an adlayer of acac on Al/Co-terminated CoAl(110), 0.91 nm² cell, acac: acetylacetonate; r²SCAN+rVV10//rev-vdW-DF2 (remark: not checked against measurements; the surface itself rearranges; the slab's lower magnetic state isn't used); integral formation energy per adsorbate at 3.3 nm⁻² coverage, vs. CH4(g), H2O(g) and H2(g) 4.28 eV
a-GaF3, reaction Ga* + F* + Al(CH3)3(g) → Ga(CH3)* + AlF(CH3)2(g) at a top Ga atom (originally bonded to 5 F), simulation cell with a 1.39 nm² cross-section parallel to the surface; ωB97M-V//r²SCAN+rVV10 (remark: not checked against measurements; one site of one small amorphous model); ΔE_rxn for the ligand-uptake step -1.79 eV